Computed values

Compound & Space group & Case & Functional & Remark & Result & experiment \\
\hline
fcc platinum & - & +3% biaxial strain in the (001) plane & r²SCAN & - & density of states N(E) averaged over approximately EF ± 0.2 eV 1.679 states/eV per atom; average band velocity magnitude at EF 4.331 10⁵ m/s; unscreened plasma energy averaged over polarisation directions 8.838 eV; intraband plasma frequency ωp (E ∥ ab) 8.816 eV; c-axis Drude plasma frequency 8.884 eV; direction-averaged ρλ 3.785 10⁻¹⁶ Ω m² & unstrained Pt (Fm-3m): plasma energy 5.1 eV; unstrained Pt (fcc, Fm-3m): plasma energy 5.15 eV (optical) \\
ScMgGe & P63mc & on the lattice of ScAuGe & SCAN & - & density of states N(E) averaged over approximately EF ± 0.2 eV 0.543 states/eV per atom & - \\
CaZn2Sb2 & P-3m1 & - & PBE & - & density of states N(E) averaged over approximately EF ± 0.2 eV 0.036 states/eV per atom & - \\
Ti2Cd & I4/mmm & - & PW91 & - & density of states N(E) averaged over approximately EF ± 0.2 eV 0.639 states/eV per atom; average band velocity magnitude at EF 2.871 10⁵ m/s & - \\
MgGeSe3 & R-3 & - & LDA & - & density of states N(E) averaged over approximately EF ± 0.2 eV 0.100 states/eV per atom & - \\
WC-type niobium mononitride & - & - & r²SCAN & - & density of states N(E) averaged over approximately EF ± 0.2 eV 0.085 states/eV per atom & - \\
Ti2CGe MAX phase & - & -0.75% uniaxial strain along [0001] & RPBE & - & density of states N(E) averaged over approximately EF ± 0.2 eV 0.423 states/eV per atom; strain energy per atom 0.596 meV/atom; uniaxial normal stress (compression negative) -1.760 GPa & - \\
delafossite PtCoO2 & - & +4.5% biaxial strain in the (0001) plane, other dimensions held & PBEsol & - & density of states N(E) averaged over approximately EF ± 0.2 eV 0.169 states/eV per atom; unscreened plasma energy averaged over polarisation directions 4.253 eV; intraband plasma frequency ωp (E ∥ ab) 5.208 eV; (ρλ)_ab 15.50 10⁻¹⁶ Ω m²; strain energy per atom 61.59 meV/atom; average in-plane stress (σxx + σyy)/2 (tensile > 0) 19.44 GPa & - \\
rock-salt ScN & Fm-3m & +1.6% uniaxial strain along [110] & LDA & - & density of states N(E) averaged over approximately EF ± 0.2 eV 0.035 states/eV per atom; strain energy per atom 3.470 meV/atom; uniaxial normal stress (compression negative) 6.345 GPa & - \\
Al2Sn & Fm-3m & on the lattice of Mg2Sn & r²SCAN & doubtful & density of states N(E) averaged over approximately EF ± 0.2 eV 0.223 states/eV per atom & - \\
Nb3Ir & Pm-3n & - & PBE & - & density of states N(E) averaged over approximately EF ± 0.2 eV 0.673 states/eV per atom & - \\
RhIrAl2 & P4/mmm & - & LDA & - & density of states N(E) averaged over approximately EF ± 0.2 eV 0.278 states/eV per atom; average band velocity magnitude at EF 4.629 10⁵ m/s & - \\
RhCuAl & F-43m & on the lattice of AgCuAl & WC & - & density of states N(E) averaged over approximately EF ± 0.2 eV 0.526 states/eV per atom; average band velocity magnitude at EF 5.163 10⁵ m/s & - \\
rocksalt zirconium monocarbide & Fm-3m & at 4 GPa & PBEsol & - & density of states N(E) averaged over approximately EF ± 0.2 eV 0.152 states/eV per atom; average band velocity magnitude at EF 5.601 10⁵ m/s; unscreened plasma energy averaged over polarisation directions 3.233 eV; direction-averaged ρλ 30.38 10⁻¹⁶ Ω m² & - \\
B2 TiRu & - & - & r²SCAN & - & density of states N(E) averaged over approximately EF ± 0.2 eV 0.240 states/eV per atom; average band velocity magnitude at EF 6.701 10⁵ m/s; unscreened plasma energy averaged over polarisation directions 4.706 eV; direction-averaged ρλ 16.60 10⁻¹⁶ Ω m² & - \\
SrCd & Pm-3m & +2.25% shear strain between [001] and [110] & PBEsol & - & density of states N(E) averaged over approximately EF ± 0.2 eV 0.683 states/eV per atom; average band velocity magnitude at EF 5.744 10⁵ m/s; strain energy per atom 1.072 meV/atom; shear stress component 0.497 GPa & - \\
A15 V3Si & Pm-3n & at 12 GPa & PBE & - & density of states N(E) averaged over approximately EF ± 0.2 eV 1.474 states/eV per atom & - \\
V2CN & P3m1 & on the lattice of Nb2CN & PBEsol & - & density of states N(E) averaged over approximately EF ± 0.2 eV 1.074 states/eV per atom; average band velocity magnitude at EF 1.884 10⁵ m/s; unscreened plasma energy averaged over polarisation directions 3.242 eV; direction-averaged ρλ 11.34 10⁻¹⁶ Ω m² & - \\
fluorite-type AuIn2 & - & +3% biaxial strain in the (111) plane & RPBE & - & density of states N(E) averaged over approximately EF ± 0.2 eV 0.387 states/eV per atom; average band velocity magnitude at EF 10.97 10⁵ m/s; average in-plane stress (σxx + σyy)/2 (tensile > 0) 1.926 GPa & - \\
cubic lanthanum dihydride & - & +1% biaxial strain in the (001) plane, other dimensions held & LDA & - & density of states N(E) averaged over approximately EF ± 0.2 eV 0.328 states/eV per atom; average band velocity magnitude at EF 4.946 10⁵ m/s & - \\
Ti2CSn MAX phase & - & +2% uniaxial strain along [0001], other dimensions held & PBEsol & - & density of states N(E) averaged over approximately EF ± 0.2 eV 0.478 states/eV per atom; strain energy per atom 4.850 meV/atom; uniaxial normal stress (compression negative) 5.138 GPa & - \\
AlCoCu2 & P4mm & - & PBE & - & density of states N(E) averaged over approximately EF ± 0.2 eV 0.510 states/eV per atom; average band velocity magnitude at EF 3.557 10⁵ m/s; degree of spin polarisation around EF 10.34 %; largest local spin magnetic moment μ_spin 0.166 Bohr magnetons & - \\
PdCuSnSb & P3m1 & on the lattice of PdAuSnSb & PBEsol & - & density of states N(E) averaged over approximately EF ± 0.2 eV 0.418 states/eV per atom; average band velocity magnitude at EF 8.458 10⁵ m/s; unscreened plasma energy averaged over polarisation directions 6.483 eV; intraband plasma frequency ωp (E ∥ ab) 6.917 eV; c-axis Drude plasma frequency 5.513 eV; direction-averaged ρλ 10.87 10⁻¹⁶ Ω m² & - \\
Nb2WCN2 & P3m1 & - & r²SCAN & - & density of states N(E) averaged over approximately EF ± 0.2 eV 0.143 states/eV per atom; unscreened plasma energy averaged over polarisation directions 1.686 eV; intraband plasma frequency ωp (E ∥ ab) 1.841 eV; c-axis Drude plasma frequency 1.323 eV; direction-averaged ρλ 53.39 10⁻¹⁶ Ω m²; (ρλ)_ab 46.61 10⁻¹⁶ Ω m² & - \\